Simulation summary

According to PBEsol on r2SCAN geometries, the model's only Ru atom bonded to nine Ru, one Hf and one O in the electrode in a stack of amorphous HfO2 MIM capacitor with Ru(0001) electrodes (remark: atoms' shifts narrowly missed their lab check; one small model of the interface; the stack has a lower, rebuilt form) has an initial-state Ru 3d CLS vs. the electrode-interior average of -0.10 eV.